Calculated properties

We ran PET-OMAD-S (machine-learned potential) on TaAgSeS2 (Cmcm, no. 63) and found that its cell volume per atom is 19.2 Å^3/atom.
We ran r2SCAN+rVV10 on neutral Mn on the Pt site (next to 2 Mn and 10 Pt) in Pt8Mn (I4/mmm, no. 139) (27-atom simulation cell) and found that its N(E) within ~0.4 eV of E_F is 0.917 states/eV per atom, its DOS spin polarization near E_F is 19.93 % and its largest local spin magnetic moment μ_spin is 4.143 μB.
We ran DFT-PBEsol on Al3BP3As (Pmm2, no. 25) and found that its speed of sound (longitudinal, polycrystalline) is 7.525 km/s, its v_t (polycrystal) is 4.229 km/s and its Debye temperature Θ_D from the average sound velocity is 528.7 K.
When the (110) surface of ZnLa2Mg (P4/mmm, no. 123) (film thickness 10.7 Å) is calculated with DFT-PBEsol, the N(E) within ~0.2 eV of E_F is 0.976 states/eV per atom.
We ran WC on AgPtY2 (P4/mmm, no. 123) and found that its calculated E_gap is 0.00 eV.
When Ni8ScP2 (C2/m, no. 12) is calculated with DFT-PBEsol, the incompressibility is 203 GPa.
We ran SevenNet-l3i5 (machine-learned potential) on BiSc8SbTe6 (Immm, no. 71) and found that its cell volume per atom is 25.6 Å^3/atom.
When a neutral Sr self-interstitial in NbAlSrO5 (C2/c, no. 15) (32-atom simulation cell) is calculated with DFT-r2SCAN, the maximum change in position of a host atom is 1.468 angstrom.
When the (101) surface of Nb5Se4 (I4/m, no. 87) (film thickness 12.9 Å) is calculated with DFT-HSE06, the E_vac − E_F is 3.75 eV.
When In4CuNi (P4/mmm, no. 123) is calculated with PET-OMat-S (machine-learned potential), the incompressibility is 61 GPa.
We ran optPBE-vdW on Cd substituting for Sn in IrSn (P-3m1) (1 in 18) and found that its N(E) within ~0.4 eV of E_F is 0.441 states/eV per atom.
When Hg2Pd2La (Fmmm, no. 69) is calculated with DFT-r2SCAN, the Debye temperature Θ_D from the average sound velocity is 102.1 K.
When UCu2P2O10 (C2/m) is calculated with HISS (remark: doubtful), the calculated widest DOS gap near the Fermi level E_F is 5.008 eV.
We ran HSEsol on a freestanding sheet of PtS2 (R-3m, no. 166) (2 monolayers) and found that its VBM depth below vacuum is 6.56 eV.
We ran TM on a Hg atom occupying an Al lattice site in Al12W (Im-3, no. 204) (1 out of 24) (remark: doubtful: it includes the strain energy of another functional's geometry) and found that its energy of substitution is 0.78 eV.
We ran DFT (LDA) on neutral Hf on the Mn site in HfMnF6 (Fm-3m, no. 225) (32-atom simulation cell) (remark: doubtful) and found that its net magnetic moment of the simulation cell (spin only) is 13 μB and its largest local spin magnetic moment μ_spin is 4.352 μB.